Simulation summary

[LMBJ] NaLi2P [No. 225]: CBM effective mass = 0.36 m0
[r²SCAN+D4] BiInSb2Se6 [R3m]: CBM effective mass = 0.16 m0
[PBEsol] CaMg2Se2S [Imm2] (remark: doubtful): CBM effective mass = 0.19 m0
[r2SCAN] LiSb3O4Br2 [No. 38]: CBM effective mass = 0.57 m0
[LDA] Be2CuGaSe4 [No. 121]: CBM effective mass = 0.15 m0
[GAM] NaHgSbSe4 [No. 82]: CBM effective mass = 0.30 m0
[LAK] Mg4TaPN6 [No. 8] (remark: doubtful): CBM effective mass = 1.24 m0
[r²SCAN+D3(BJ)-ATM] RbBa2TaO5 [Immm] (remark: doubtful): CBM effective mass = 1.30 m0
[LDA] CsGaSe2 [No. 5] (remark: doubtful): CBM effective mass = 0.24 m0
[TASK] TiSnS4 [No. 82]: CBM effective mass = 0.70 m0
[r2SCAN] ZnCd3Te3S [No. 8]: CBM effective mass = 0.11 m0
[mBEEF] SrGaAlS4 [P4/nbm]: CBM effective mass = 0.45 m0
[HISS] BeHgGeSe4 [I-4]: CBM effective mass = 0.16 m0
[rev-vdW-DF2] CaOCl [No. 12] (remark: doubtful): CBM effective mass = 1.34 m0
[LDA] Mg2SnGeAs4 [No. 82]: CBM effective mass = 0.06 m0
[r2SCAN] Al4PAs2Sb [No. 82]: CBM effective mass = 0.29 m0
[r2SCAN] InSc2AlSb4 [R3m]: CBM effective mass = 1.64 m0
[TM] Zr2Pt2GaSb [No. 122] (remark: doubtful): CBM effective mass = 0.91 m0
[HSE06] K2Na2Mg3ZnP4 [Fmm2]: CBM effective mass = 0.21 m0
[PBEsol] Rb4AuBr2Cl [No. 10] (remark: doubtful): CBM effective mass = 0.61 m0
[mBEEF] K2SnHfTe3Se [Pm] (remark: doubtful): CBM effective mass = 0.57 m0
[r²SCAN+rVV10] Hg2SbPO4I2 [Pm]: CBM effective mass = 0.96 m0
[PBEsol] Sr4Po3S [Pm-3m]: CBM effective mass = 0.33 m0
[r²SCAN+rVV10] BaY2O4 [No. 63]: CBM effective mass = 0.60 m0
[SG4] Cs2LiIrCl6 [No. 225]: CBM effective mass = 0.77 m0
[OFR2] Rb2SiH6 [No. 225]: CBM effective mass = 0.45 m0
[LDA] NaAlSnTe4 [I-4]: CBM effective mass = 0.35 m0
[PBEsol] Sr2SeS5 [P1] (remark: doubtful): CBM effective mass = 0.31 m0
[r²SCAN+rVV10] PbGe3O8 [No. 65]: CBM effective mass = 0.18 m0
[TASK] LiAgSc2S4 [I-4]: CBM effective mass = 1.16 m0
[HSE06] AuCuAl2Se4 [No. 82]: CBM effective mass = 0.14 m0
[r2SCAN] Rb2GeClBr3 [No. 71]: CBM effective mass = 0.18 m0